## HgCd4O5 in C2/m
r2SCAN results
C46: 7.2 GPa

## 3R-TaSe2
r2SCAN results
avg. spin mag. moment per Ta (own + induced): 1.22 μ_B

## hexagonal ZnIn2S4 in P-3m1
r2SCAN+rVV10 results
Pugh's ratio B/G: 2.40
compressional wave velocity: 3.75 km/s
transverse sound velocity: 1.94 km/s
mean sound speed: 2.17 km/s
ΘD: 227 K
minimum phonon thermal conductivity: 0.52 W/m-K

## ZrCrB in P4/nmm
r2SCAN results
mean Bader charge on zirconium atoms: 1.28 e
mean Bader charge on chromium atoms: 0.39 e
mean Bader charge on boron atoms: -1.63 e

## Cs4LiMn3Br12 in Im-3m
r2SCAN+U+rVV10 results
magnetic moment: 0.7 μ_B/atom

## Sc2Zr3Rh2 in C2/m
r2SCAN results
reflectance trough wavelength: 440 nm
dip reflectance: 46 %

## Mn(NH2)2F2 in C2/m
r2SCAN+rVV10 results
spacing between the uppermost valence band and the next one of like spin: 0.90 eV

## SrCu2Au4 in I4/mmm
r2SCAN results
R(450 nm): 54 %
R(550 nm): 58 %
R(633 nm): 69 %
R(650 nm): 70 %

## HfZrNb2 in Cmm2
r2SCAN results
average Bader volume of Hf: 21.7 Å^3
average Bader volume of Zr: 20.2 Å^3
average Bader volume of Nb: 19.7 Å^3

## TaRuAs in P-6m2
r2SCAN results
electric field gradient Vzz at Ta: -10.2 ×10²¹ V/m²
Ta quadrupolar asymmetry parameter ηQ: 0.00
magnitude of the Ta quadrupole coupling constant: 782 MHz
maximum tantalum nuclear quadrupole resonance (NQR) frequency: 167 MHz
electric field gradient Vzz at Ru: 1.00 ×10²¹ V/m²
Ru quadrupolar asymmetry parameter ηQ: 0.00

## C12H32CuF2N4O4 in P-1
r2SCAN+rVV10 shifted to the HSE06 gap results
index of refraction at 56° to the b-axis for a wavelength of 589 nm: 1.57
589 nm refractive index along an indicatrix axis inclined at 34° to a: 1.58
index of refraction at 589 nm almost perpendicular to the ab-plane: 1.61

## La2RuSe in P4mm, 99Ru Mössbauer spectrum
r2SCAN+rVV10 results
Ru isomer shift relative to Ru metal: -0.10 mm/s
e²qQ for Ru: 0.40 mm/s
electric field gradient Vzz at Ru: 5.21 ×10²¹ V/m²
Ru quadrupolar asymmetry parameter ηQ: 0.00

## EuZn5 in P6/mmm
r2SCAN results
europium 5d occupation number per atom: 2.7
Eu 5d-band center vs. EF (occupied states): -2.52 eV
europium 4f occupation number per atom: 6.8
Eu 4f-band center vs. EF (occupied states): -0.34 eV
zinc 3d occupation number per atom: 10
Zn 3d-band center vs. EF (occupied states): -7.58 eV

## Ag3F2 in I4/mmm
r2SCAN results
optical absorption per unit volume of a small spherical particle in water between 400 and 700 nm: 9.2 μm²/μm³
optical absorption per unit volume of a small spherical particle in water between 700 and 1350 nm: 29 μm²/μm³

## Cs2Ge3I8 in C2/m
r2SCAN+rVV10 results
average Bader volume of Cs: 40.2 Å^3
average Bader volume of Ge: 19.6 Å^3
average Bader volume of I: 49.6 Å^3

## AgAlSi3O8 in P-1
r2SCAN results
band gap pressure coefficient: -9.7 meV/GPa
calculated derivative of the band gap with respect to ln V: 0.71 eV
calculated change in the smallest direct energy gap per unit volumetric strain: 0.96 eV
bulk modulus: 73.3 GPa